adlayer of NH on Si-terminated TiSi2(111) in the C54 phase, surface cell area 1.36 nm² | r²SCAN+rVV10//rev-vdW-DF2 (remark: not checked against measurements) | mean formation energy per adsorbate (0.7 per nm², against NH3(g) and H2(g)): -0.44 eV
CH3C adsorbed on Mo(110), surface cell area 1.12 nm² | optB88-vdW//rev-vdW-DF2 | mean formation energy per adsorbate (8.9 per nm², against CH4(g) and H2(g)): 1.12 eV | mean formation energy per adsorbate (9.8 per nm², against CH4(g) and H2(g)): 1.31 eV | mean formation energy per adsorbate (10.7 per nm², against CH4(g) and H2(g)): 1.48 eV